compound; space group; system; method; remark; ionization energy [eV]
tetragonal ErLiO₂; -; (101) face, top layer Li, then O, from the bulk band edges; r2SCAN meta-GGA; 4f levels left out; 5.9
cryolite-type sodium hexafluorovanadate(III); -; (001) face, top layer Na, then F, from the bulk band edges; r²SCAN+U; -; 4.5
Rb₂GeB₄O₉; P2₁, monoclinic; (100) face, top layer O, then O, from the bulk band edges; r2SCAN meta-GGA; -; 5.9
NbBa₂F₈; Cm, monoclinic; (130) face, top layer F, then 2 F, from the bulk band edges; HSE06 hybrid DFT; -; 6.2
iron phosphate-II; -; (111) face, top layer a half-occupied layer of Fe, then O, from the bulk band edges; r²SCAN+U; -; 8.7
MgCuLaS₃; P2₁/m, monoclinic; (001) face, top layer S, then MgS, from the bulk band edges; HSE06 hybrid DFT; -; 5.7
monoclinic lithium metatitanate; -; (101) face, top layer Li₂TiO₃, then Li₂TiO₃, from the bulk band edges; r2SCAN meta-GGA; -; 6.4
Nb₃AgO₈; Ibam, orthorhombic; (011) face, top layer O, then O and 2 O, from the bulk band edges; HSE06 hybrid DFT; -; 8.0
ZnMgSe₂; Pmn2₁, orthorhombic; (122) face, top layer ZnMgSe2, then ZnMgSe2, from the bulk band edges; r²SCAN+rVV10; -; 6.2
BeHgS₂; Pna2₁, orthorhombic; (110) face, top layer Hg, then S, from the bulk band edges; r2SCAN meta-GGA; -; 6.2
Al₂Ge₂O₇; P2₁/c, monoclinic; (001) face, top layer a half-occupied layer of O, then O, from the bulk band edges; HSE06 hybrid DFT; -; 9.8
BiKP₂S₇; P2₁/c, monoclinic; (110) face, top layer S, then S, from the bulk band edges; HSE06 hybrid DFT; -; 6.6